| Formula | Functional | Remark | Log10 of the forward rate constant in s⁻¹ (200 °C) | Log10 of the forward rate constant in s⁻¹ (300 °C) | Log10 of the forward rate constant in s⁻¹ (400 °C) | Log10 of the backward rate constant in s⁻¹ (300 °C, per site at unit coverages) |
|---|---|---|---|---|---|---|
| the reaction cyclo[CH2CH2CHCHCH]* → CpH* + H* on Si-terminated IrSi(011) (axes b < a < c) | harmonic transition-state theory on optB88-vdW//rev-vdW-DF2 | the same calculation in rev-vdW-DF2 missed its lab check on barriers | 1.6 | 3.6 | 5.0 | 4.1 |